Simulation summary

HSE06 hybrid DFT gives trigonal scandium silver selenide (ScAgSe$_2$) in P3m1 a formation enthalpy of -1.29 eV/atom.

r2SCAN meta-GGA gives monoclinic Fe$_3$Co$_2$Ni$_7$ intermetallic in C2 (+2% biaxial strain in the (001) plane) a density of electronic states g(E) within roughly 0.4 eV on either side of the Fermi level of 0.590 states/eV per atom, a near-E$_F$ spin polarization of -49.87 %, a maximum site-projected spin moment of 3.131 μ_B, an energy difference ΔE with respect to the unstrained lattice of 12.10 meV atom⁻¹ and a mean in-plane normal stress in the tension-positive convention of 8.480 GPa.

DFT (PBEsol) gives monoclinic MnPt$_2$Ni$_8$ intermetallic in C2/m a density of electronic states g(E) within roughly 0.4 eV on either side of the Fermi level of 1.419 states/eV per atom, a near-E$_F$ spin polarization of -26.67 % and a maximum site-projected spin moment of 3.143 μ_B.

BEEF-vdW predicts that monoclinic Mn$_4$PtNi$_5$ intermetallic in C2/m has a density of electronic states g(E) within roughly 0.2 eV on either side of the Fermi level of 0.615 states/eV per atom, a near-E$_F$ spin polarization of -3.44 % and a maximum site-projected spin moment of 3.463 μ_B.

rVV10 gives tetragonal Bi$_2$OS$_2$ in P4/nmm a conduction-band effective mass of 0.22 m_e.

DFT (PBEsol) predicts that tetragonal Mg$_2$HfPb intermetallic in P4/mmm (+6.75% shear strain between [100] and [001]) has a density of electronic states g(E) within roughly 0.2 eV on either side of the Fermi level of 0.471 states/eV per atom, an avg. Fermi velocity v$_F$ of 5.714 10⁵ m/s, an energy difference ΔE with respect to the unstrained lattice of 15.07 meV atom⁻¹ and a shear stress τ of 3.366 GPa.

DFT (PBEsol) predicts that Hf3PdSi3 in C2/m has a formation enthalpy of -0.91 eV/atom.

optB88-vdW gives tetragonal LaPd$_2$Al$_2$ intermetallic in P4/nmm a density of electronic states g(E) within roughly 0.2 eV on either side of the Fermi level of 0.718 states/eV per atom.

r2SCAN meta-GGA gives trigonal Ge$_6$SSe$_3$Te$_2$ in P3m1 a V/N of 24.6 Å3/atom.

DFT (PBEsol) gives tetragonal strontium platinum hydride (Sr$_2$PtH$_4$) in I4/mmm a V/N of 14.0 Å3/atom.

DFT (PBEsol) predicts that anti-K2NiF4-type Ca$_4$Bi$_2$O (+0.5% uniaxial strain along [100]) has a conduction-band effective mass of 0.20 m_e.

PET-OMAD-S (machine-learned potential) predicts that tetragonal yttrium aluminum arsenide (Y$_4$AlAs$_5$) in I4/m has a V/N of 22.9 Å3/atom.

HISS gives orthorhombic zirconium chromium antimonide (ZrCrSb) in Pnma a total magnetic moment per atom of 0.00 μB/atom.

DFT (PBEsol) predicts that tetragonal magnesium copper gallium selenide (Mg$_2$CuGaSe$_4$) in I$\bar{4}$ (at 4 GPa) has a median energy of optical transitions of 5.284 eV.

DFT (PBEsol) predicts that Ba2CuSi2O7 in P-421m (at 2 GPa) has a maximum site-projected spin moment of 0.616 μ_B.

DFT-LDA gives trigonal indium gallium nitride (InGaN$_2$) in P$\bar{3}$m1 a directionally averaged hole effective mass (harmonic mean) of 0.611 m_e.

DFT (PBEsol) predicts that monoclinic scandium tungsten nitride (Sc$_3$WN$_4$) in P2/c has a density of electronic states g(E) within roughly 0.4 eV on either side of the Fermi level of 0.196 states/eV per atom.

optB88-vdW predicts that monoclinic tantalum platinum sulfide (TaPtS$_4$) in P2/m (at 0.5 GPa) has a density of electronic states g(E) within roughly 0.2 eV on either side of the Fermi level of 0.560 states/eV per atom.

PET-MAD-S 1.6+D3(BJ) (machine-learned potential) gives monoclinic C$_6$Cl$_4$S$_4$ in P2$_1$/c (remark: without LO-TO splitting) a maximum zone-center phonon frequency (no LO-TO splitting) of 1547 cm^-1.

HSE12s gives rhombohedral FeIr$_2$Zn intermetallic in R$\bar{3}$m (spins up-up-down-down) a maximum site-projected spin moment of 3.653 μ_B.

HISS predicts that rhombohedral lanthanum thallium sulfide (LaTlS$_2$) in R$\bar{3}$m has a V/N of 29.3 Å3/atom.

PET-OMat-S (machine-learned potential) gives Rb2CaMn2Te4 in C2/m a minimum optical phonon frequency ω$_{min}$ at the Γ point (imaginary modes negative) of 43.05 cm^-1.

DFT-LDA predicts that ramsdellite-type titanium dioxide (+1.2% uniaxial strain along [001]) has a computed E$_{gap}$ of 2.45 eV. As measured, unstrained TiO2 (phase not stated) has a band gap of 3.2 eV.

r²SCAN+D3(BJ) gives monoclinic Cu$_2$V$_2$Se$_3$S$_3$ in Pm (+1.5% uniaxial strain along [001], other dimensions held) a density of electronic states g(E) within roughly 0.2 eV on either side of the Fermi level of 0.542 states/eV per atom, an energy difference ΔE with respect to the unstrained lattice of 0.935 meV atom⁻¹ and a σ (uniaxial, tension positive) of 1.346 GPa.